Crystal  Space group  Theory  Result
Ti₂ScLiO₆  Pmc2₁  r2SCAN  crystallographic density Dx 3.99 g/cm^3; cohesive energy (E_coh) 6.53 eV/atom
Ca2Cr2Si2C  I4/mmm  r2SCAN  magnetic moment per atom 0.58 μB/atom